{"compound": "MoSSe", "system": "nanosheet", "method": "PBEsol", "remark": "doubtful", "CBM depth below vacuum [eV]": 4.34}
{"compound": "MoO₂Br₂", "system": "nanosheet, +1% biaxial strain in its plane", "method": "PBE", "CBM depth below vacuum [eV]": 5.43}
{"compound": "Ge₅SiP₆", "system": "nanosheet, +1.2% biaxial strain in its plane", "method": "PBEsol", "CBM depth below vacuum [eV]": 4.15}
{"compound": "Hf₂SnS₃Se₃", "system": "nanosheet, -3% biaxial strain in its plane", "method": "PBE", "CBM depth below vacuum [eV]": 5.32}
{"compound": "HfTiS₂Se₂", "system": "nanosheet, +0.8% biaxial strain in its plane", "method": "revTPSS", "CBM depth below vacuum [eV]": 5.46}
{"compound": "GeSc2Te4", "system": "sheet, +2.4% uniaxial strain along a shortest lattice vector, other dimensions held", "method": "PBEsol", "CBM depth below vacuum [eV]": 4.56}
{"compound": "hafnium tin sulfide (HfSnS₄)", "system": "nanosheet, on the lattice of HfSnSe4", "method": "optB88-vdW", "CBM depth below vacuum [eV]": 6.68}
{"compound": "indium bromide (InBr₃)", "system": "nanosheet", "method": "PBE", "CBM depth below vacuum [eV]": 4.49}